Compound, System, Functional, Remark, ⁷¹Ga C_Q [MHz]
"InGaZnO4 (amorphous, low density, 4.75 g/cm³)", "Ga atom (bonded to 4 O at 1.83 to 1.87 Å) (the higher in coupling of 2 such), melt-quench model no. 6, without defects", r2SCAN with semicore states, such values missed their lab check; a learned potential made the glass, 18.6
amorphous Ga2O3 (a-Ga2O3), "Ga atom (bonded to 5 O at 1.85 to 2.12 Å), melt-quench model no. 1, without defects", LAK on r2SCAN geometries, such values missed their lab check; a learned potential made the glass, -21.8